* SiMe3(NMe2) adsorbed on hydroxylated monoclinic ZrO2(001), with 7.5 bridging OH per nm², coverage 0.93 per nm², intact: r2SCAN+rVV10 Bader charge on the adsorbate (net, positive for electron loss) 0.08 e, E_vac(after adsorption) − E_vac(before adsorption) -0.70 eV